First-principles data

crystal; space group; case; method; remark; result
Fe in place of Ti paired with a vacancy of O at the head-to-tail 90° domain wall on (101) in tetragonal PbTiO3; -; charge +1, defect at (0.5, 0.5, 0.5) and (0.5, 0, 0.5) of the non-polar parent's cell, one defect per 89 Å² of wall; r2SCAN+rVV10; "not checked against measurements; the periodic cell distorts the wall's potential step; uncorrected for its images' field, which can attract the wall"; "trapping energy of the defect at the domain wall, positive if attractive 0.261 eV; absolute value of the defect energy difference between the two domains 0.002 eV"
clean RuAl(110) slab; -; "surface Ru atom (bonded to 6 Al and 4 Ru, and to Hf of the adsorbate; 0.1 Å below the adsorbate-free surface's top heavy atom) beside reacted HfCl4 (split into Cl3Hf (on Al and Ru) and Cl (on Al and Ru)), at a coverage of 1.00/nm²"; r2SCAN+rVV10; other products may be lower; "d_min(Ru–Al) 2.56 Å; maximum bond distance r_max(Ru–Al) 2.61 Å; lower end of the Ru–Ru bond-length range 2.82 Å; maximum Ru–Ru bond length 3.08 Å; r(Ru_surf–Hf_ads) 2.51 Å"
interstitial hydrogen in amorphous indium gallium zinc oxide (In:Ga:Zn = 5:1:3); -; 168-atom model no. 2; r2SCAN + transition-state theory; "a learned potential made the glass; the activation energy is too high, to judge by measurements"; "log10 of the defect diffusion coefficient in cm²/s for charge state +1 at 100 °C -22.4; log10 of the defect diffusion coefficient in cm²/s for charge state +1 at 200 °C -17.7; log10 of the defect diffusion coefficient in cm²/s for charge state +1 at 300 °C -14.7; log10 of the defect diffusion coefficient in cm²/s for charge state +1 at 400 °C -12.5"
a-InGaZnO4 cooled at a rate of 270 × 10¹² K/s; -; "O atom (bonded to 1 In, 1 Ga and 2 Zn; 3.98 Å from the defect) at interstitial H (charge +1; as a hydroxyl; nearest metals Zn at 2.4 Å, Zn at 2.6 Å, In at 2.7 Å, Ga at 3.0 Å and In at 3.0 Å)"; HSE06 on r2SCAN geometries; "such values missed their lab check; a learned potential made the glass; includes a lasting rearrangement of the glass"; ¹⁷O quadrupole coupling C_Q (eQV_zz/h) 3.94 MHz
an extra Mo atom in amorphous Nb2O5; -; charge +5, mean over cells' lowest sites; r2SCAN; "this method missed its lab check; a learned potential made the glass"; d_min(Mo–X), X = any neighbouring atom 1.69 Å
amorphous HfO2 with 6.7×10¹⁴ OH/cm²; -; "reaction O-H* + HfCp(NMe2)3 → O-Hf(C5H5)(NMe2)2* + HNMe2 (HfCp(NMe2)3 = (cyclopentadienyl)tris(dimethylamido)hafnium) at a full inhibitor layer of hexafluoroacetylacetone (enol) (bound by Hhfac + OH* → C5HO2F6* + H2O; 2.5 per nm²), less one molecule per cell,, 1.19 nm² periodic slab, gas held at 10 Pa"; transition-state theory on r2SCAN+rVV10; "not checked against measurements; from a constrained structure, not a true saddle; one patch of a glass that a learned potential made; the reference layer relaxed to a lower form; with estimated vibrations"; "base-10 logarithm of the per-site net rate in s⁻¹ at 150 °C, assuming no competing reactions -5.3; base-10 logarithm of the per-site net rate in s⁻¹ at 250 °C, assuming no competing reactions -5.7; base-10 logarithm of the per-site net rate in s⁻¹ at 350 °C, assuming no competing reactions -5.9"
Sn-substituted beta-Ga2O3 (C2/m, Ga-site fraction 1.67%, dopant concentration 6.3×10²⁰ cm⁻³); -; neutral dopants periodically arranged on Cs sites with 6-fold oxygen coordination, undoped lattice constants from r2SCAN, SOC omitted; r2SCAN; not checked against measurements; free electrons per dopant 1
amorphous multicomponent oxide with In, Ga and Zn cations in a mole ratio of 1:3:6; -; "Zn atom (bonded to 4 O; 3.71 Å from the defect) at interstitial H (charge -1; as H on metal; nearest metals Ga at 1.6 Å, Zn at 2.1 Å, In at 2.7 Å, Zn at 3.2 Å and Ga at 3.3 Å)"; HSE06 on r2SCAN geometries; "such values missed their lab check; a learned potential made the glass; usually not the lowest form at this charge; includes a lasting rearrangement of the glass"; ⁶⁷Zn NMR quadrupolar coupling parameter C_Q -24.9 MHz
gas-phase reaction GaH2(OEt) → GaH3 + MeCHO; -; -; transition-state theory on ωB97M-V//PBE0-D3(BJ); "not checked against measurements; the saddle lies below the separated products"; "log10 of the HPL rate constant k∞ in s⁻¹ at 200 °C -0.8; log10 of the HPL rate constant k∞ in s⁻¹ at 300 °C 1.6; log10 of the HPL rate constant k∞ in s⁻¹ at 400 °C 3.4"
the reaction SiH4* → SiH3* + H* on Mo(111); -; -; harmonic transition-state theory on RPBE//rev-vdW-DF2; "it probably has a faster way to split; no saddle was found on the path"; "log10 kb (s⁻¹ per site, unit coverages) at 300 °C -0.6; log10 γ at 300 °C, γ = reaction probability per gas-surface collision 0.0"
unsupported (110) slab of rutile TiO2 (space group P42/mnm) containing 6 cation layers; -; adsorbate-free; r2SCAN on r2SCAN+rVV10 geometries; not checked against measurements; "surface energy γ (mean of both faces) 0.6 J m⁻²; absolute value of the vacuum-level discontinuity across the film 0.00 eV"
interstitial O in amorphous In-Zn oxide (In:Zn = 1:3); -; at a site where it rests at charge 0 as a peroxide ion, with O bonded to Zn at 1.94 Å, In at 2.17 Å, and O bonded to Zn at 1.98 Å, In at 2.24 Å, In at 2.63 Å; DD-PBE0; "a learned potential made the glass; not checked against measurements, and a related check on crystals missed; one site in one model; includes a lasting rearrangement of the glass"; "(2-/0) CTL below the CBM 0.94 eV; (2-/0) CTL above the VBM 1.91 eV"
the aqueous oxidation of the Si-Ge bond of Si(GeH3)3-GeH3 (a cluster model of SiGe) by HO2⁻; -; 3 further explicit waters, etchant at 1 mol/L, multistep oxidation; ωB97M-V/SMD//B3LYP-D4; this method missed its lab check; "ΔE_elec of the reactant complex vs. separated reactants -29.1 kJ/mol; electronic energy of the first transition state (Si-O bond formation) relative to the separated reactants -21.2 kJ/mol; electronic energy of the adduct intermediate relative to the separated reactants -34.6 kJ/mol; electronic energy of the second transition state relative to the separated reactants (Ge-O forms, Si-Ge breaks and O-O breaks) 21.8 kJ/mol; electronic energy of the product complex relative to the isolated reactants -458.9 kJ/mol"
gaseous ZnH(SH)⁺; -; doublet, cation of: hydrido(sulfanyl)zinc; ωB97X-D3(BJ); -; "q_Hirshfeld(Zn) 0.60 e; Hirshfeld charge on the terminal H atom bonded to the central Zn -0.06 e; Hirshfeld charge on the SH ligand 0.46 e; spin population (Hirshfeld) of the zinc atom 0.04; Hirshfeld spin on the terminal H bound directly to the central Zn -0.01; Hirshfeld spin population on the sulfanyl ligand 0.97"
4H-silicon carbide; P6_3mc, no. 186; O_C, 4H polytype, charge +1, spin 1/2, on the hexagonal site of C, about Cs symmetry, nucleus: O with 3 Si at 1.83 to 1.85 Å, part of the defect, 2.6 Å from the atom with the most spin; r2SCAN on HSE06 geometries; -; "¹⁷O quadrupole coupling constant 6.01 MHz; spin density integrated over the atom's Voronoi cell 0.106 electrons"
wurtzite gallium nitride; P6_3mc, no. 186; Mn_Ga–v_Ga center, spin state with total moment 1 μB for defect charge +2 and 2 μB for defect charge +1; DD-r2SCAN; "the spin is unsure; may be a broken-symmetry spin state; such values missed their lab check"; "vertical emission energy for radiative electron capture at charge state +2 2.18 eV; vertical absorption energy for exciting an electron from the defect at charge +1 to the conduction band 3.51 eV; vertical emission energy for radiative hole capture at charge state +1 0.18 eV; vertical photoionisation energy for hole release from charge state +2 1.51 eV"
the gas-phase dissociative electron attachment e⁻ + Zn(NHtBu)2 → Zn(NHtBu) + NHtBu⁻; -; -; ωB97M-V//ωB97X-D3(BJ); not checked against measurements; minimum energy thermochemically required for the reaction at 0 K 2.70 eV
gaseous WCl6⁻; -; doublet, anion of: tungsten hexachloride; ωB97X-D3(BJ); -; "zero-point energy correction 0.196 eV; lowest harmonic frequency 80 cm^-1; highest vibrational frequency in the harmonic approximation 394 cm^-1"
near-interfacial H_i defect in an a-HfO2/a-InGaZn4O7 stack; -; d = 1.6 Å from interface 2 into a-InGaZn4O7, bonding: 1 O (q = +1), 1 Hf + 2 Zn (q = -1); HISS; "one site in one model; shallow levels aren't counted"; stable charge state across the a-InGaZn4O7 band gap 1 e
wurtzite aluminum nitride; P6_3mc, no. 186; C_N–v_N center, charge +1, spin 1/2, about Cs symmetry, nucleus: Al with 3 N at 1.83 to 1.85 Å, with the most spin, mean of 2 alike; DD-PBE0 on HSE06 geometries; the isotropic part lacks core polarization; "a_iso(²⁷Al) 53.5 MHz; ²⁷Al dipolar hyperfine coupling b (A∥ = a_iso + 2b) 12.3 MHz"
dissociation step MoO2(HBr)(NH2)Br(ad) → MoO2(NH2)Br(ad) + HBr(ad) on β-Mo2N(001) with mixed Mo/N termination; -; -; rev-vdW-DF2; this method puts whole depositions too far uphill; reaction energy for separately adsorbed reactants and products -0.25 eV
zircon (ZrSiO4); -; v_O–H_i center, ground-state structure at each charge state q; HSE06; not checked against measurements; "E_f(strained) − E_f(unstrained) for q = -3 at EF = E_VBM, hydrostatic ΔV/V0 = -1.5% 120 meV; E_f(strained) − E_f(unstrained) for q = -3 at EF = E_VBM, hydrostatic ΔV/V0 = +1.5% -153 meV; E_form(ε_biax = -2%) − E_form(ε_biax = 0), (001) plane, q = -3, EF = EV 19 meV; E_form(ε_biax = +2%) − E_form(ε_biax = 0), (001) plane, q = -3, EF = EV -189 meV; change in defect formation energy at -1% strain under uniaxial stress along [100] for charge state -3, most favorable orientation, Fermi level at the VBM -24 meV; change in defect formation energy at +1% strain under uniaxial stress along [100] for charge state -3, most favorable orientation, Fermi level at the VBM -65 meV"
Si(111) with one H bonded to every outermost Si atom; -; etch step (*Si)3SiH + MeOH(g) → (*Si)3Si(OCH3) + H2(g) (MeOH replacing H), A = 1.15 nm² per surface cell; r2SCAN+rVV10; -; length of the Si–O bond formed in the reaction, in the product geometry 1.65 Å
pair of neutral As and W atoms in vacuum; -; lowest-lying state found, classical elastic scattering, repulsive part of the interaction, vs. relative kinetic energy; scalar-relativistic MP2; "not checked against measurements; less sure, as one determinant describes the pair poorly"; MTCS at 100 eV 4.68 Å²
complexation reaction [CuF2(H2O)4] + F⁻ → [CuF3(H2O)]⁻ + 3 H2O in water; -; -; ωB97M-V/C-PCM//B3LYP-D4 with no outer waters; the same calculation in ωB97M-V/SMD missed its lab check; log₁₀ K_bind (25 °C) 10.2
conversion of surface-bound CH2C(CH2)CH2O to tmm and atomic oxygen adsorbates on ruthenium (10-15); -; tmm: trimethylenemethane; r2SCAN+rVV10//rev-vdW-DF2; not checked against measurements; reaction energy for separately adsorbed reactants and products -1.25 eV
loss of O⁻ from SbOF3 on gas-phase electron attachment to leave neutral SbF3; -; -; CCSD(T)//ωB97X-D3(BJ); not checked against measurements; minimum energy thermochemically required for the reaction at 0 K 0.73 eV
Rh3P2; P-4m2, no. 115; -; optB88-vdW//rev-vdW-DF2; "not checked against measurements; has imaginary modes"; ΔHf(298 K) from Rh(s) and P(s, black), harmonic approximation -0.624 eV/atom
(0001)-oriented β-Si3N4 surface exposing 6.0 Si-H sites/nm² and 6.0 NH sites/nm²; -; reaction aniline → NHPh* + H* (by N-H scission, opening one of the surface's Si-N bonds), slab cell with a surface area of 1.50 nm²; r2SCAN+rVV10; this method missed its lab check on barriers; "activation barrier relative to the adsorbed state 1.99 eV; ΔE‡ relative to the separated reactants 1.36 eV"
the transition state for diffusion of O into the ferromagnetic Co(0001) surface; -; 2.1 O atoms/nm², between its most stable site on the surface and that up to 2.15 Å deep; rev-vdW-DF2; -; "Δz of O from the topmost clean-surface atoms (positive outward) -0.29 Å; distance between O and the closest Co atom 1.78 Å; net Bader charge of O -1.02 e; change in the slab's magnetic moment -0.4 μB"
gaseous Mo(C2H4)(CO)5⁺; -; doublet, cation of: pentacarbonyl(ethylene)molybdenum; ωB97X-D3(BJ); -; zero-point energy correction 2.597 eV
N-terminated rock-salt TiN(111) / MnP-type NiSi(010) junction; -; lower crystal first, 15:4 ratio of surface cells, max. strain 3%, 6° between close-packed directions of adjacent crystals; r2SCAN; an idealized interface; "net Bader charge of the lower TiN layer normalised by area -8.3 e/nm²; net Bader charge per unit area on the top NiSi 8.3 e/nm²"